DFT results

Task: estimate the AMSET without the carriers' screening of phonons (r²SCAN's bands fitted to HSE06's, with spin-orbit coupling) result for cuprite Cu2O.
Answer: mobility with 10¹⁹ electrons per cm³ at 600 K by AMSET 33 cm²/(V s)

Q: What does AMSET without the carriers' screening of phonons (r²SCAN's bands fitted to HSE06's, with spin-orbit coupling) give for rhombohedral AlSiP (#160)?
A: The mobility with 10¹⁹ electrons per cm³ at 600 K by AMSET is 92 cm²/(V s).

Q: What does AMSET without the carriers' screening of phonons (r²SCAN's bands fitted to HSE06's, with spin-orbit coupling) give for rhombohedral CdAlBiTe (#160)?
A: The mobility with 10¹⁹ electrons per cm³ at 600 K by AMSET is 736 cm²/(V s).

Task: estimate the AMSET without the carriers' screening of phonons (r²SCAN's bands fitted to HSE06's, with spin-orbit coupling) result for trigonal InSiTe3 (#162).
Answer: mobility with 10¹⁹ electrons per cm³ at 600 K by AMSET 39 cm²/(V s)